## the reaction Ru(tmm)(CO)3* → Ru(CH2C(CH)CH2)(CO)3* + H* on Ru(0001) precovered with 3.8 NH per nm², 1.59 nm² cell, tmm: trimethylenemethane
optB88-vdW//rev-vdW-DF2 results
remark: the same calculation in rev-vdW-DF2 missed its lab check on clean surfaces' barriers
TS energy vs. gas-phase reactant: -2.21 eV
coverage-induced shift of the transition-state energy from its clean-surface value, both relative to the gas phase: 0.52 eV